Calculated properties

Task: estimate the r²SCAN+rVV10 result for a top Cu atom (originally bonded to 4 Cl) carrying 2 OiPr (the surface has 2 Cl fewer) on CuCl2(001) (1.67 nm² cell) (remark: a lower magnetic state may exist; a state may be metastable).
Answer: atomic charge of Cu from Bader analysis 1.11 e, total ligand charge from Bader analysis -1.04 e, outward displacement Δz of the copper atom 0.41 Å, bond length from the Cu atom to its nearest bonded surface atom 2.33 Å and number of bonds still linking the Cu atom to the surface 2